First-principles data

Task: estimate the GGA-PBE result for Y2HfTiO7 (Cm) (-1% equibiaxial strain in (010)).
Answer: lattice constant a 6.753 Å, lattice constant b 9.647 Å, lattice constant c 5.393 Å, density 4.965 g/cm³, mean distance to the nearest neighbour 1.954 Å and shortest distance from Ti to its first shell of neighbours 1.795 Å